| formula | space group | system | theory | remark | nuclear quadrupole coupling constant of ⁸⁷Sr [MHz] | Voronoi atomic spin population ρ [electrons] |
|---|---|---|---|---|---|---|
| HfO2 | No. 29 | Sr replacing Hf complexed with Sr replacing Hf, charge -1, spin 1/2, about C1 symmetry, nucleus: Sr with 8 O at 2.31 to 3.12 Å, part of the defect, 3.35 Å from the atom with the most spin | PBEsol on HSE06 geometries | the electron may be partly the host's own | -58.8 | 0.000 |